First-principles data

According to r2SCAN molecular dynamics, the recoil ejection of Cl from the surface of initially bare TiN(111), ending in Ti, then modified (N replaced by 3 Cl: 1.1 per nm²) (Cl recoil perpendicular to and away from the surface, outermost site, 3 Cl–Ti surface bonds, cell area 0.93 nm², 0 K) (remark: not checked against measurements) has a recoil energy threshold of 5.23 eV and a recoil threshold in units of the frozen-atom removal energy of 1.04.